crystal, space group, case, method, result
fluorite-type CoSi2, Fm-3m, "Cr substituting for Si, 1 in 16", r2SCAN, lattice constant a 5.318 Å; mean distance from the doped site to its 4 nearest neighbours 2.256 Å; change in volume per atom 0.164 %
monoclinic Cu2 Ga9 Y3, #12, -, r2SCAN, lattice constant a 12.83 Å; lattice constant b 9.851 Å; lattice constant c 4.162 Å